{"formula": "Al3Sc", "sg": "Pm-3m", "xc": "RPBE + defect scattering theory", "remark": "not checked against measurements; this defect holds the excess only below a site fraction of about 2e-07 at 400 °C", "off-stoichiometry residual resistivity coefficient per at.% Sc excess, for Sc-rich material with V_Al vacancies at low defect concentration [micro-ohm cm]": 42.4}